First-principles data

We ran r²SCAN on an In atom (with a share of the trapped electrons; neighbours O at 2.11, 2.17 and 2.25 Å; nearest metal Zn at 2.56 Å; 3.93 Å from the defect) at interstitial H (charge -1; as a hydroxyl; nearest metals Ga at 2.3 Å, In at 2.4 Å, Ga at 2.4 Å, Ga at 2.6 Å and In at 3.0 Å) in InGaZnO4 in the amorphous phase (remark: such values missed their lab check, which had only other elements; a learned potential made the glass; metals trap two of the electrons, and in HSE06 such forms are almost never as stable as charge +1; includes a lasting rearrangement of the glass) and found that its quadrupole coupling constant C_Q of ¹¹⁵In is -406 MHz and its asymmetry η_Q of the quadrupole coupling tensor is 0.41.